Computed values

1. diamond (carbon), iridium on a lattice site, defect charge +1, carrier-phonon scattering not included: PBEsol (partly with r²SCAN force constants) + T-matrix and Boltzmann transport (remark: the same calculation in r2SCAN missed its lab check on dopants that give free carriers; rough, as it's largely extrapolated to long waves; from a small supercell, whose images affect the defect strongly) 300 K lattice thermal conductivity at a defect density of 1E21 cm-3 92.0 W/(m·K)
2. 4H-silicon carbide (P63mc, No. 186), iodine replacing carbon, 4H phase, 1×10²⁰ cm⁻³ defects on C h sites, charge state +3, without free-carrier scattering: PBEsol (partly with r²SCAN force constants) + T-matrix and Boltzmann transport (remark: the same calculation in r2SCAN missed its lab check on dopants that give free carriers; the defect's scattering is probably a little low; from a small supercell, whose images affect the defect strongly) phonon thermal conductivity normal to the c-axis at 300 K 134 W/(m·K), lattice contribution to the thermal conductivity in the c direction at 300 K 121 W/(m·K)
3. sapphire (aluminium oxide), lanthanum replacing aluminum, charge state 0, optimized geometry with off-center La, 1E20 defects/cc, directional average: PBEsol (partly with r²SCAN force constants) + T-matrix and Boltzmann transport (remark: the same calculation in r2SCAN missed its lab check; may not be converged in the phonon mesh) κ_lat at 300 K with boundary scattering (L = 20 nm) 9.96 W/(m·K), κ_lat at 300 K with boundary scattering (L = 100 nm) 14.8 W/(m·K), κ_lat at 300 K with boundary scattering (L = 1000 nm) 20.5 W/(m·K)
4. AlN (aluminum nitride), lithium replacing aluminum, charge state -2, free-carrier scattering neglected, defect concentration 1 × 10²⁰ cm⁻³: PBEsol (partly with r²SCAN force constants) + T-matrix and Boltzmann transport (remark: the same calculation in r2SCAN missed its lab check on dopants that give free carriers; the defect's scattering is probably a little low) phonon thermal conductivity normal to the c-axis at 300 K 207 W/(m·K), lattice contribution to the thermal conductivity in the c direction at 300 K 187 W/(m·K)
5. ZnO (zinc(II) oxide), phosphorus replacing oxygen, 1 × 10²⁰ cm⁻³ neutral defects, each with 1 unpaired spin: r²SCAN + T-matrix and Boltzmann transport (remark: this method missed its lab check; leaves out scattering by the defect's spin or reorientation; the change in the bonds probably reaches beyond the atoms calculated) phonon thermal conductivity normal to the c-axis at 300 K 27.3 W/(m·K), lattice contribution to the thermal conductivity in the c direction at 300 K 31.1 W/(m·K)
6. zinc-blende GeSi (F-43m, No. 216), gallium replacing germanium, ordered cell, defect charge -1, scattering by free carriers not included: HSE06 (partly with r²SCAN force constants) + T-matrix and Boltzmann transport (remark: the same calculation in r2SCAN missed its lab check on dopants that give free carriers; the real, disordered material conducts heat much less well) κL at 300 K with 1 × 10¹⁷ defects/cm³ 133 W/(m·K), lattice thermal conductivity at 300 K for a defect concentration of 1 × 10¹⁸ cm⁻³ 133 W/(m·K), lattice thermal conductivity (LTC) with 1 × 10^19 defects/cm^3 at T = 300 K 131 W/(m·K), κL at 300 K with 1 × 10²⁰ defects/cm³ 117 W/(m·K), 300 K lattice thermal conductivity at a defect density of 1E21 cm-3 74.5 W/(m·K)
7. bixbyite indium sesquioxide (Ia-3, No. 206), erbium replacing indium, indium site of C2 point symmetry, uncharged, [defect] = 1 × 10²⁶ m⁻³: HSE06 (partly with r²SCAN force constants) + T-matrix and Boltzmann transport (remark: the same calculation in r2SCAN missed its lab check) lattice thermal conductivity at 300 K with defect scattering from the mass difference only 12.4 W/(m·K), lattice thermal conductivity at 300 K with defect scattering from force-constant changes only 12.7 W/(m·K)
8. AlSb (F-43m), Si on Sb's site, charge -1, no free-carrier scattering, 1e20 defects/cm³: PBEsol (partly with r²SCAN force constants) + T-matrix and Boltzmann transport (remark: the same calculation in r2SCAN missed its lab check on dopants that give free carriers; the defect's scattering is probably a little low) lattice thermal conductivity at 300 K with defect scattering from force-constant changes only 38.2 W/(m·K)
9. InP (indium(III) phosphide), carbon replacing phosphorus, defect charge -1, carrier-phonon scattering not included: r²SCAN + T-matrix and Boltzmann transport (remark: this method missed its lab check on dopants that give free carriers; the defect's scattering is probably a little low) κL at 300 K with 1 × 10¹⁷ defects/cm³ 64.2 W/(m·K), lattice thermal conductivity at 300 K for a defect concentration of 1 × 10¹⁸ cm⁻³ 63.7 W/(m·K), lattice thermal conductivity (LTC) with 1 × 10^19 defects/cm^3 at T = 300 K 59.5 W/(m·K), κL at 300 K with 1 × 10²⁰ defects/cm³ 41.0 W/(m·K), 300 K lattice thermal conductivity at a defect density of 1E21 cm-3 19.9 W/(m·K)
10. InAs (indium(III) arsenide), silicon replacing indium, charge state +1, free-carrier scattering neglected, defect concentration 1 × 10²⁰ cm⁻³: PBEsol (partly with r²SCAN force constants) + T-matrix and Boltzmann transport (remark: the same calculation in r2SCAN missed its lab check on dopants that give free carriers; the defect's scattering is probably a little low; the host's gap nearly or wholly closes in this functional) lattice thermal conductivity at 300 K with defect scattering from force-constant changes only 16.5 W/(m·K)
11. alpha-beryllia, lithium interstitial defect, charge state +1, free-carrier scattering neglected, defect concentration 1 × 10²⁰ cm⁻³: HSE06 (partly with r²SCAN force constants) + T-matrix and Boltzmann transport (remark: the same calculation in r2SCAN missed its lab check on dopants that give free carriers; the defect's scattering is probably a little low) phonon thermal conductivity normal to the c-axis at 300 K 258 W/(m·K), lattice contribution to the thermal conductivity in the c direction at 300 K 248 W/(m·K)
12. GaP (gallium(III) phosphide), antimony replacing phosphorus, uncharged: PBEsol (partly with r²SCAN force constants) + T-matrix and Boltzmann transport (remark: the same calculation in r2SCAN missed its lab check) κL at 300 K with 1 × 10¹⁷ defects/cm³ 96.2 W/(m·K), lattice thermal conductivity at 300 K for a defect concentration of 1 × 10¹⁸ cm⁻³ 90.5 W/(m·K), lattice thermal conductivity (LTC) with 1 × 10^19 defects/cm^3 at T = 300 K 68.8 W/(m·K), κL at 300 K with 1 × 10²⁰ defects/cm³ 38.9 W/(m·K), 300 K lattice thermal conductivity at a defect density of 1E21 cm-3 17.0 W/(m·K)
13. GaN (gallium(III) nitride), erbium replacing gallium, defect charge q = 0, orientation-averaged: PBEsol (partly with r²SCAN force constants) + T-matrix and Boltzmann transport (remark: the same calculation in r2SCAN missed its lab check; from a small supercell, whose images affect the defect strongly) κL at 300 K with 1 × 10¹⁷ defects/cm³ 223 W/(m·K), lattice thermal conductivity at 300 K for a defect concentration of 1 × 10¹⁸ cm⁻³ 216 W/(m·K), lattice thermal conductivity (LTC) with 1 × 10^19 defects/cm^3 at T = 300 K 178 W/(m·K), κL at 300 K with 1 × 10²⁰ defects/cm³ 94.7 W/(m·K), 300 K lattice thermal conductivity at a defect density of 1E21 cm-3 30.5 W/(m·K)
14. GaAs (gallium(III) arsenide), oxygen replacing arsenic, 1×10²⁰ cm⁻³ defects in the -1 charge state, O displaced from the lattice site on relaxation, without phonon–carrier scattering: r²SCAN + T-matrix and Boltzmann transport (remark: this method missed its lab check on dopants that give free carriers; the defect's scattering is probably a little low; rough, as a distortion around the defect is nearly unstable) κ_lat at 300 K with boundary scattering (L = 20 nm) 4.82 W/(m·K), κ_lat at 300 K with boundary scattering (L = 100 nm) 8.04 W/(m·K), κ_lat at 300 K with boundary scattering (L = 1000 nm) 10.7 W/(m·K)
15. ZnInGaO4 (indium gallium zinc oxide) (R3m, No. 160), platinum replacing zinc, orientationally averaged, ordered configuration, 1×10²⁰ cm⁻³ defects in the +2 charge state with 2 unpaired electrons each, without scattering by free carriers: r²SCAN + T-matrix and Boltzmann transport (remark: this method missed its lab check on dopants that give free carriers; the defect's scattering is probably a little low; leaves out scattering by the defect's spin or reorientation; the real, disordered material conducts heat much less well) lattice thermal conductivity at 300 K with defect scattering from force-constant changes only 16.0 W/(m·K)
16. zinc-blende boron phosphide, silicon replacing boron, defect charge +1, carrier-phonon scattering not included: PBEsol (partly with r²SCAN force constants) + T-matrix and Boltzmann transport (remark: the same calculation in r2SCAN missed its lab check on dopants that give free carriers) κL at 300 K with 1 × 10¹⁷ defects/cm³ 495 W/(m·K), lattice thermal conductivity at 300 K for a defect concentration of 1 × 10¹⁸ cm⁻³ 486 W/(m·K), lattice thermal conductivity (LTC) with 1 × 10^19 defects/cm^3 at T = 300 K 432 W/(m·K), κL at 300 K with 1 × 10²⁰ defects/cm³ 284 W/(m·K), 300 K lattice thermal conductivity at a defect density of 1E21 cm-3 131 W/(m·K)
17. MgO (magnesia), copper replacing magnesium, charge state -1, free-carrier scattering neglected, defect concentration 1 × 10²⁰ cm⁻³: HSE06 (partly with r²SCAN force constants) + T-matrix and Boltzmann transport (remark: the same calculation in r2SCAN missed its lab check on dopants that give free carriers; the defect's scattering is probably a little low) κ_lat at 300 K with boundary scattering (L = 20 nm) 17.7 W/(m·K), κ_lat at 300 K with boundary scattering (L = 100 nm) 27.8 W/(m·K), κ_lat at 300 K with boundary scattering (L = 1000 nm) 36.5 W/(m·K)
18. β-gallia (C2/m, No. 12), gold replacing gallium, octahedrally coordinated Ga site, charge state +2, 1×10²⁰ defects per cm³, excluding scattering by free carriers, lattice constants a > c > b: HSE06 (partly with r²SCAN force constants) + T-matrix and Boltzmann transport (remark: the same calculation in r2SCAN missed its lab check on dopants that give free carriers; the defect's scattering is probably a little low) lattice thermal conductivity κ_lat in the [100] direction at 300 K 10.8 W/(m·K), lattice thermal conductivity along the b axis at 300 K 16.8 W/(m·K), lattice contribution to the thermal conductivity normal to both the a and b axes at 300 K 14.3 W/(m·K)
19. c-boron nitride, hydrogen replacing nitrogen, q = +1, 1 unpaired spin, defect density 1e20 cm⁻³, without phonon-carrier scattering: r²SCAN + T-matrix and Boltzmann transport (remark: this method missed its lab check on dopants that give free carriers; leaves out scattering by the defect's spin or reorientation) lattice thermal conductivity at 300 K with defect scattering from the mass difference only 716 W/(m·K)
20. zinc-blende AlAs (F-43m), Zr on Al's site, charge +1, no free-carrier scattering, 1e20 defects/cm³: r²SCAN + T-matrix and Boltzmann transport (remark: this method missed its lab check on dopants that give free carriers; the defect's scattering is probably a little low) lattice thermal conductivity at 300 K with defect scattering from force-constant changes only 39.4 W/(m·K)
21. Si (silicon), lead on a lattice site, neutral point defects, number density 1·10²⁰ cm⁻³: PBEsol (partly with r²SCAN force constants) + T-matrix and Boltzmann transport (remark: the same calculation in r2SCAN missed its lab check) lattice thermal conductivity at 300 K with defect scattering from the mass difference only 49.4 W/(m·K), lattice thermal conductivity at 300 K with defect scattering from force-constant changes only 108 W/(m·K)
22. rutile stannic oxide, yttrium replacing tin, q = -1, defect density 1×10²⁰ cm⁻³, without phonon-carrier scattering, orientational average: r²SCAN + T-matrix and Boltzmann transport (remark: this method missed its lab check on dopants that give free carriers) lattice thermal conductivity at 300 K with defect scattering from the mass difference only 45.7 W/(m·K)